DFT results

When Nd-doped anatase TiO₂ with 2 Nd substituting for Ti and 1 oxygen vacancy per 16 formula units (most stable of the configurations tested, unstressed P1 structure, axes as in ideal anatase with a ≤ b, single-domain constant-strain values at 0 K) is calculated with r2SCAN+rVV10 with PBEsol's Born charges and ε∞ (remark: this method missed its lab check; the anatase cell is partly reconstructed; functionals give different space groups; the cell is polar, so this may be a frozen ferroelectric's response), the second-largest principal static dielectric constant is 40.1 and the maximum static dielectric eigenvalue ε_max is 62.9.